| compound | symmetry | functional | remark | mixing energy relative to ZnAg and ZnCu in the Fd-3m structure [meV atom⁻¹] |
|---|---|---|---|---|
| orthorhombic Ag1 Cu1 Zn2 | Imma | HSE06 | doubtful: the cell and its end members may not have kept one structure | 23.62 |